First-principles data

[HSE06] LaRhSn3 (space group I4mm), (100) surface, 7.1 Å film: calculated E_g = 0.00 eV
[PBEsol] tetragonal lanthanum palladium silicide LaPdSi (100) (space group I4_1md, tetragonal), 8.5 Å thick film: calculated E_g = 0.00 eV
[MACE-MPA-0+D3(BJ) (machine-learned potential)] rhombohedral BiSbSeTe2 (space group R-3m, rhombohedral), freestanding sheet, 3-layer slab: energy of cleavage = 0.44 J m⁻²
[r2SCAN] Ti6CoNi2Pd3 (space group Cmmm) (remark: doubtful: the cell and its end members may not have kept one structure): E_mix (ref. Ti2CoPd and Ti2NiPd, both P4/mmm) = 2.599 meV/atom
[r2SCAN] rhombohedral magnesium cadmium sulfide Mg2Cd3S5 (11-20) (space group R-3m, rhombohedral), 3.8 Å thick film: IP = 5.76 eV
[r2SCAN] tetragonal barium iridium gallium nitride Ba2IrGaN (space group P4/mmm, tetragonal), oxygen dopant on a nitrogen site, x_O = 25%: average distance from the dopant site to its 2 nearest neighbors = 1.981 Å
[PBEsol+DMFT] Zr3FeAl3Si2 (space group P-62m), (10-10) surface, 17.1 Å film: largest persistent d-electron local moment in the paramagnet = 0.302 μB, largest instantaneous d-shell magnetic moment = 1.726 μB, effective mass enhancement = 1.074
[r2SCAN] rhombohedral intermetallic Nb2CrRu3 (space group R-3m, rhombohedral): calculated E_g = 0.00 eV
[r2SCAN] monoclinic intermetallic Ta4ScV7 (space group P2/m, monoclinic), far configuration: minimum distance between the two scandium atoms = 4.951 Å
[optPBE-vdW] hexagonal indium bismuthide (11-20) (space group P-6m2, hexagonal), 12.0 Å thick film (remark: doubtful: it includes the strain energy of another functional's geometry): specific surface energy = 0.48 J m⁻²
[r2SCAN+D3(BJ)] monoclinic Sb6S2Se2Te5 (space group C2/m, monoclinic), freestanding sheet, 1 ML: IP = 5.18 eV
[PBEsol] trigonal magnesium lanthanum arsenide Mg2LaAs2 (space group P-3m1, trigonal), potassium dopant on a lanthanum site, 1 in every 9 substituted: DOS within ~0.4 eV of E_F = 0.325 states/eV per atom